ordered Sn0.5Ge0.25Si0.25 (P-4m2)
functional: r²SCAN
formation energy from the elements: 0.09 eV atom⁻¹

In4Ga4SSe7 (P3m1)
functional: PET-OMAD-S+D3(BJ) (machine-learned potential)
stiffness matrix element C44: 14.34 GPa
ν_VRH: 0.269

Ba2GdHg10Zn (Immm)
functional: PBE+U
formation energy from the elements: -0.28 eV atom⁻¹

CsF6TlV (Imma)
functional: r²SCAN
maximum local spin moment: 1.130 Bohr magnetons

rock-salt CsI, +1% biaxial strain in the (111) plane
functional: PBEsol
lowest q = 0 optical phonon frequency ν_opt (minus sign if imaginary): 60.06 cm^-1
mean electronic dielectric constant ε∞: 2.866
directionally averaged long-wavelength refractive index: 1.693
birefringence n∥ − n⊥ relative to the optic axis: -0.005
experiment: unstrained CsI (Pm-3m): electronic permittivity 3.09 (low temperature), refractive index 1.8 (at 589 nm)

ordered MoS1.75Se0.25 (Cm), +1% uniaxial strain along [010]
functional: r2SCAN+D3(BJ)
a-axis length: 25.42 Å
b lattice parameter: 3.217 Å
c: 5.500 Å
theoretical density: 5.197 g/cc
mean nearest-neighbour (NN) spacing: 2.407 Å
minimum distance from S to its nearest neighbors: 2.389 Å

ordered Cd0.25Zn0.75O (P3m1), +0.75% biaxial strain in the (0001) plane
functional: PBE
elastic strain energy: 0.712 meV atom⁻¹
mean biaxial stress (tension positive): 1.250 GPa

ordered CdS0.5Se0.5 (P3m1)
functional: Stillinger-Weber (force field)
stiffness matrix element C44: 33.31 GPa

In3Ga2AlP6 (Cm)
functional: GFN1-xTB (tight binding)
lowest q = 0 optical phonon frequency ν_opt (minus sign if imaginary): 50.90 cm^-1

KMoOS (R3m)
functional: PBEsol
mean density of states in a window of roughly ±0.2 eV centred on EF: 0.444 states/eV per atom
mean Fermi velocity ⟨vF⟩: 4.391 10⁵ m/s

VWZr (Imma), +2.4% biaxial strain in the (010) plane, other dimensions held
functional: PBE
mean nearest-neighbour (NN) spacing: 2.833 Å
minimum distance from Zr to its nearest neighbors: 3.139 Å
first-shell Zr bond distance (max.): 3.324 Å

CoCuRh4O8 (F-43m)
functional: RPBE
theoretical bandgap: 0.00 eV